First-principles data

- bare Cu(111) versus amorphous SiO2 with 4.1 OH per nm², initial uptake of Hf(NO3)4 after the inhibitor bis(dimethylamino)dimethylsilane (100 Pa; a full layer wherever it stays), precursor at 10 Pa: transition-state theory on r²SCAN+rVV10 (no better than guessing on published processes) (remark: this method missed its lab check on sticking probabilities; first steps on ideal surfaces, not a film's selectivity; one patch of a glass that a learned potential made; the slab has a lower form; this approach missed its lab check on selectivity; uptake on Cu(111) may be too high; uptake on SiO2 is rough) log10 of the uptake rate on Cu(111) over that on SiO2 (150 °C) 10.2, log10 of the uptake rate on Cu(111) over that on SiO2 (250 °C) 8.8, log10 of the uptake rate on Cu(111) over that on SiO2 (350 °C) 8.2